| Formula | Symmetry | Case | Method | Remark | Result |
|---|---|---|---|---|---|
| ZnO (zinc oxide) | - | boron atom occupying a zinc lattice site, charge +1, no free-carrier scattering, 1e20 defects/cm³, averaged over directions | HSE06 (partly with r2SCAN force constants) + T-matrix and Boltzmann transport | the same calculation in r2SCAN missed its lab check on dopants that give free carriers; the defect's scattering is probably a little low | κL reduction at 300 K 26 %; Δ(1/κ) at 300 K 6.4 m K/kW |
| GaN (gallium nitride) | - | arsenic atom occupying a nitrogen lattice site, neutral | r2SCAN | - | As displacement from the ideal lattice site 0.03 Å |
| HfF + Cl⁻ channel of DEA to gaseous HfFCl | - | - | r2SCAN-D4//ωB97X-D3(BJ) | not checked against measurements | 0 K thermochemical threshold energy 1.63 eV |
| zinc-blende InP | F-43m | O on P's site next to P on In's site, in its lowest form at each charge | r2SCAN | - | lowest eigenvalue of the elastic dipole tensor in charge state +3, with the Fermi level at the VBM (positive for lattice expansion) -0.9 eV; middle eigenvalue of the elastic dipole tensor, charge state +3, EF at the valence band maximum (positive for lattice expansion) -0.9 eV; elastic dipole tensor, max. principal value (q = +3, EF at VBM, > 0 for expansion) 5.7 eV |
| gas-phase dissociative ionization e⁻ + SiMe(NH2) → SiMe + NH2⁺ + 2 e⁻ | - | - | B2GP-PLYP-D3(BJ)//ωB97X-D3(BJ) | not checked against measurements | 0 K thermochemical threshold energy 15.55 eV |
| hcp Ru asymmetric 77° GB (9 5̄ 4̄ 3̄)/(3̄ 8 5̄ 7̄) with interstitial O | - | site ranked 47 of 116 from the most stable by a learned potential, 1.09 solute atoms per nm² | r2SCAN + Landauer transport | this method missed its lab check on pure metals' clean boundaries | added area-specific resistance vs. the undoped boundary 0.087 fΩ m²; Sharvin-corrected specific resistance 0.791 fΩ m²; mean reflection coefficient for electrons arriving from the (9 5̄ 4̄ 3̄) grain 54.0 %; mean reflection coefficient for electrons arriving from the (3̄ 8 5̄ 7̄) grain 57.4 %; Landauer conductance per unit area 0.7049 ×10¹⁵ S/m² |
| AlAs (aluminum arsenide) | - | selenium atom occupying an arsenic lattice site | HSE06 | this method missed its lab check | max. stable charge state q 1 e; lower end of the stable charge-state range 0.00 e |
| hydrogen interstitial (H_i) in amorphous In-Ga oxide with In:Ga = 1:2 | - | mean over 6 sites with 2 In around the site | HSE06 | a learned potential made the glass; not checked against measurements; in r2SCAN it would probably ionise first at some sites | Ea,min of a single metal-to-metal H hop, q = -1 0.84 eV |